Computed values

ordered TiW$_{0.5}$Mo$_{0.5}$Si$_2$ (Pmm2), vanadium on the titanium site (next to 4 Mo, 6 Si and 2 Ti), 1 in 8
functional: r2SCAN
density of states within about 0.4 eV of the Fermi energy: 0.417 states/eV per atom

AlIn$_2$N$_3$ (Cmc2$_1$)
functional: PBEsol
crystal density: 6.100 g/cc
average nearest-neighbor distance: 1.981 Å
lattice parameter a: 10.19 Å
lattice parameter b: 5.863 Å
c-axis lattice parameter: 5.445 Å
average distance d$_{avg}$ from Al to the 4 nearest atoms: 1.899 Å

zinc blende SnC
functional: PBEsol
lattice parameter a: 5.033 Å

CdSe, (110) slab, about 8 Å thick
functional: PBE
ionization potential: 5.0 eV